Simulation summary

1. FeCoB2 (Amm2), -2% uniaxial strain along [100]: GGA-PBE magnetic moment 0.23 μB/atom
2. Fe3C (Pnma), -0.75% (100) biaxial strain: GGA-PBEsol magnetic moment 1.29 μB/atom [measured: unstrained Fe3C (cementite, Pnma): saturation moment per atom = 1.2 μB (291 K, average per Fe atom at 18 C)]
3. NiIrCl6 (C2): LDA magnetic moment 0.13 μB/atom
4. Fe2Co2PtNi (P4mm), +1.2% biaxial strain in the (001) plane: GGA-PBE magnetic moment 1.66 μB/atom